We ran DFT-r2SCAN on the V-W-Mn compound VWMn<sub>4</sub> [No. 216] and found that its V<sub>zz</sub>(V) is -1.44 ×10²¹ V/m², its vanadium electric field gradient (EFG) asymmetry parameter is 0.74, its V quadrupolar coupling constant C<sub>Q</sub> (absolute value) is 1.81 MHz, its highest-frequency V NQR line is 0.366 MHz, its V<sub>zz</sub>(W) is -7.35 ×10²¹ V/m² and its tungsten electric field gradient (EFG) asymmetry parameter is 0.34.
When Na<sub>2</sub>Rb<sub>2</sub>SI<sub>2</sub> [No. 139] is calculated with r2SCAN+rVV10, the V<sub>zz</sub>(I) is 1.33 ×10²¹ V/m², the iodine electric field gradient (EFG) asymmetry parameter is 0.00, the I quadrupolar coupling constant C<sub>Q</sub> (absolute value) is 22.2 MHz and the highest-frequency I NQR line is 6.66 MHz.
When the La-Y-In compound La<sub>2</sub>YIn<sub>3</sub> [No. 123] is calculated with DFT-r2SCAN, the V<sub>zz</sub>(La) is -2.70 ×10²¹ V/m², the lanthanum electric field gradient (EFG) asymmetry parameter is 0.00, the La quadrupolar coupling constant C<sub>Q</sub> (absolute value) is 13.4 MHz, the highest-frequency La NQR line is 2.88 MHz, the V<sub>zz</sub>(Y) is 1.72 ×10²¹ V/m² and the yttrium electric field gradient (EFG) asymmetry parameter is 0.00.
We ran DFT-r2SCAN on the Sc-Rh-Ga compound Sc<sub>2</sub>Rh<sub>3</sub>Ga<sub>2</sub> [No. 12] and found that its V<sub>zz</sub>(Sc) is 3.37 ×10²¹ V/m², its scandium electric field gradient (EFG) asymmetry parameter is 0.08, its Sc quadrupolar coupling constant C<sub>Q</sub> (absolute value) is 17.9 MHz, its highest-frequency Sc NQR line is 3.84 MHz, its V<sub>zz</sub>(Ga) is -8.43 ×10²¹ V/m² and its gallium electric field gradient (EFG) asymmetry parameter is 0.07.
We ran r2SCAN+rVV10 on the rubidium sodium niobium chloride RbNaNbCl<sub>6</sub> [No. 163] and found that its V<sub>zz</sub>(Cl) is 8.74 ×10²¹ V/m², its chlorine electric field gradient (EFG) asymmetry parameter is 0.49, its Cl quadrupolar coupling constant C<sub>Q</sub> (absolute value) is 17.3 MHz and its highest-frequency Cl NQR line is 8.96 MHz.
When Ag6AuZn [Amm2] is calculated with DFT-r2SCAN, the V<sub>zz</sub>(Zn) is 0.80 ×10²¹ V/m², the zinc electric field gradient (EFG) asymmetry parameter is 0.91, the Zn quadrupolar coupling constant C<sub>Q</sub> (absolute value) is 2.36 MHz and the highest-frequency Zn NQR line is 0.633 MHz.
We ran r2SCAN+rVV10 on AgIBr<sub>4</sub> [No. 15] and found that its V<sub>zz</sub>(Ag) is -4.12 ×10²¹ V/m², its silver electric field gradient (EFG) asymmetry parameter is 0.25, its V<sub>zz</sub>(I) is -155 ×10²¹ V/m², its iodine electric field gradient (EFG) asymmetry parameter is 0.01, its I quadrupolar coupling constant C<sub>Q</sub> (absolute value) is 2575 MHz and its highest-frequency I NQR line is 772 MHz.
When NiRh2F11 [Iba2] is calculated with r2SCAN+U+rVV10, the V<sub>zz</sub>(Ni) is 4.34 ×10²¹ V/m², the nickel electric field gradient (EFG) asymmetry parameter is 0.70, the Ni quadrupolar coupling constant C<sub>Q</sub> (absolute value) is 17.0 MHz, the highest-frequency Ni NQR line is 9.17 MHz, the V<sub>zz</sub>(Rh) is 12.4 ×10²¹ V/m² and the rhodium electric field gradient (EFG) asymmetry parameter is 0.53.
We ran DFT-r2SCAN on La4Pd5Cu2 [P2/m] and found that its V<sub>zz</sub>(Cu) is 6.59 ×10²¹ V/m², its copper electric field gradient (EFG) asymmetry parameter is 0.28, its Cu quadrupolar coupling constant C<sub>Q</sub> (absolute value) is 35.0 MHz and its highest-frequency Cu NQR line is 17.8 MHz.
When FeScTeO6 [P42nm] is calculated with r2SCAN+U, the V<sub>zz</sub>(Fe) is 1.93 ×10²¹ V/m², the iron electric field gradient (EFG) asymmetry parameter is 0.33, the V<sub>zz</sub>(Sc) is 2.38 ×10²¹ V/m², the scandium electric field gradient (EFG) asymmetry parameter is 0.03, the Sc quadrupolar coupling constant C<sub>Q</sub> (absolute value) is 12.7 MHz and the highest-frequency Sc NQR line is 2.71 MHz.
When the francium rubidium telluride FrRbTe [No. 62] is calculated with r2SCAN+rVV10, the V<sub>zz</sub>(Te) is 1.07 ×10²¹ V/m² and the tellurium electric field gradient (EFG) asymmetry parameter is 0.28.
When the Sr-Pd-In-Sn compound Sr<sub>2</sub>Pd<sub>4</sub>InSn<sub>3</sub> [No. 115] is calculated with DFT-r2SCAN, the V<sub>zz</sub>(Sr) is 1.01 ×10²¹ V/m², the strontium electric field gradient (EFG) asymmetry parameter is 0.22, the Sr quadrupolar coupling constant C<sub>Q</sub> (absolute value) is 7.46 MHz, the highest-frequency Sr NQR line is 1.24 MHz, the V<sub>zz</sub>(In) is -2.59 ×10²¹ V/m² and the indium electric field gradient (EFG) asymmetry parameter is 0.00.
We ran DFT-r2SCAN on the Y-Cu-Zn compound YCu<sub>4</sub>Zn [No. 216] and found that its V<sub>zz</sub>(Y) is 0.00 ×10²¹ V/m², its V<sub>zz</sub>(Cu) is -5.52 ×10²¹ V/m², its copper electric field gradient (EFG) asymmetry parameter is 0.00, its Cu quadrupolar coupling constant C<sub>Q</sub> (absolute value) is 29.4 MHz, its highest-frequency Cu NQR line is 14.7 MHz and its V<sub>zz</sub>(Zn) is 0.00 ×10²¹ V/m².
We ran DFT-r2SCAN on the La-Au-Zn compound La<sub>3</sub>Au<sub>3</sub>Zn [No. 12] and found that its V<sub>zz</sub>(Zn) is 5.07 ×10²¹ V/m², its zinc electric field gradient (EFG) asymmetry parameter is 0.28, its Zn quadrupolar coupling constant C<sub>Q</sub> (absolute value) is 15.0 MHz and its highest-frequency Zn NQR line is 4.42 MHz.
We ran r2SCAN+rVV10 on La4Bi2PN2 [C2/m] and found that its V<sub>zz</sub>(Bi) is -75.3 ×10²¹ V/m², its bismuth electric field gradient (EFG) asymmetry parameter is 0.95, its Bi quadrupolar coupling constant C<sub>Q</sub> (absolute value) is 769 MHz, its highest-frequency Bi NQR line is 118 MHz, its V<sub>zz</sub>(P) is 1.26 ×10²¹ V/m² and its phosphorus electric field gradient (EFG) asymmetry parameter is 0.84.
We ran DFT-r2SCAN on the La-Y compound LaY<sub>8</sub> [No. 42] and found that its V<sub>zz</sub>(La) is 2.34 ×10²¹ V/m², its lanthanum electric field gradient (EFG) asymmetry parameter is 0.43, its La quadrupolar coupling constant C<sub>Q</sub> (absolute value) is 11.6 MHz and its highest-frequency La NQR line is 2.45 MHz.